Simulation summary

When B5 H2 In1 O10 in C2, #5 is calculated with DFT-r2SCAN, the computed band gap is 5.39 eV.

When β-dipotassium ditelluride is calculated with r2SCAN+rVV10 with independent particles and HSE06's gap, at long wavelengths, the long-wave birefringence by independent particles is 0.566 and the long-wave refractive index by independent particles is 2.19.

We ran DFT-r2SCAN on C3 Hf3 N1 Ti1 in Pm3̄m, #221 and found that its computed band gap is 0.00 eV.

When melilite-type Na₂LiBe₂F₇ is calculated with DFT-r2SCAN (remark: without LO-TO splitting), the top optical phonon is 929 cm⁻¹.